First-principles data

formula & space group & system & method & average DOS within approximately ±0.4 eV of the Fermi level [states/eV per atom] & spin polarization P close to the Fermi level [%] & maximum local spin moment [μ_B] \\
\hline
tetragonal CrPd4Au3 & I4/mmm & FM ordering & LDA & 0.804 & 46.16 & 2.972 \\